According to optB86b-vdW, Fe₅Ir (C2/m, monoclinic) (remark: doubtful: it includes the strain energy of another functional's geometry) has a heat of formation of 0.0 eV atom⁻¹. At the optB86b-vdW level, BaInPdCd (R3m, rhombohedral) shows a heat of formation of -0.5 eV atom⁻¹. According to HSE, SrNiCuSi (R3m, rhombohedral) has a calculated Eg of 0.0 eV. According to PET-OMat-S+D3(BJ) (machine-learned potential), cassiterite (tin dioxide) (ε_biax = -1.2% in the (100) plane) has a strain energy of 2.606 meV atom⁻¹ and a mean in-plane stress σ∥ (positive = tensile) of -3.072 GPa. At the GGA-PBEsol level, Ba₃O₂Te (P3̄m1, trigonal) shows a Debye temperature from elastic wave velocities of 222.6 K. At the rVV10 level, ordered PtS₀.₆SeTe₀.₄ (P3m1, trigonal) (ε_biax = -3% in the (0001) plane) shows a lowest zone-center optical phonon frequency (negative if imaginary) of 11.03 cm⁻¹. At the HISS level, InGa₂BP₄ (R3m, rhombohedral) (ε_biax = +0.5% in the (0001) plane) shows a calculated direct band gap of 1.245 eV, a strain energy of 0.612 meV atom⁻¹ and a mean in-plane stress σ∥ (positive = tensile) of 1.018 GPa. At the r²SCAN level, Cs2AgAuTiS4 (C222) shows a maximum first-shell bond length around silver of 2.565 angstrom. According to GGA-PBEsol, NiCoO₂ (R3̄m, rhombohedral) (remark: without LO-TO splitting) has a highest optical phonon frequency at Γ of 724 cm⁻¹. At the GGA-PBEsol level, MgYAuGa (F4̄3m, cubic) (-1% axial strain in the [110] direction) shows a strain energy of 0.644 meV atom⁻¹ and a stress along the uniaxial loading direction (positive for tension) of -0.959 GPa. At the r²SCAN level, TiHf₂Ga (P4/mmm, tetragonal) (fixed TiNb₂Ga cell) shows a mean nearest-neighbor separation of 2.749 angstrom and an average Hf-site bond length (12 nearest neighbors) of 2.883 angstrom. According to HSE06+D3(BJ), Bi3GaSe6 (R3m) has a calculated direct band gap of 0.676 eV and a direction-averaged hole mass mh (harmonic mean) of 0.255 m_e. At the GGA-PBEsol level, ordered Sr₀.₅Ca₀.₅SnN₂ (P4mm, tetragonal) shows a heat of formation of -0.4 eV atom⁻¹. At the vdW-DF level, ordered Cs₀.₅Li₀.₅I (Immm, orthorhombic) shows a heat of formation of -1.9 eV atom⁻¹. According to r²SCAN, chalcopyrite BeSiP₂ has a lattice parameter along the a axis of 5.115 angstrom, a cell parameter along the c axis of 10.19 angstrom, a calculated density of 2.466 g/cm³ and a mean nearest-neighbor separation of 2.194 angstrom. According to r²SCAN, ScRhCu₂ (P4/mmm, tetragonal) has a calculated Eg of 0.0 eV. According to r²SCAN, Rb₃ScCl₆ (R3̄, rhombohedral) has a maximum zone-centre phonon frequency ω_max of the modelled cell of 286.4 cm⁻¹. At the SCAN level, LaPtCu4 (P-6m2) shows a density of states N(E) averaged over approximately EF ± 0.2 eV of 0.430 states/eV per atom. At the GGA-PBEsol level, CsRb2At3 (P-3m1) (-0.5% biaxial strain in the (0001) plane) (remark: without LO-TO splitting) shows a highest optical phonon frequency at Γ of 81 cm⁻¹. According to LDA (VWN), ordered Ge₀.₅Sn₀.₅PbC (I4̄m2, tetragonal) has a density of states N(E) averaged over approximately EF ± 0.2 eV of 0.425 states/eV per atom. At the r²SCAN level, RbPbSbBr₅Cl (P1, triclinic) shows a heat of formation of -1.3 eV atom⁻¹. At the r²SCAN level, In2GaAuO6 (P-1) (remark: without LO-TO splitting) shows a highest optical phonon frequency at Γ of 683 cm⁻¹. At the r²SCAN level, Nb₄PdIn (P2/m, monoclinic) shows a density of states N(E) averaged over approximately EF ± 0.4 eV of 0.655 states/eV per atom. According to GGA-PBEsol, V₂Rh (Fd3̄m, cubic) has a compression modulus of 226 GPa.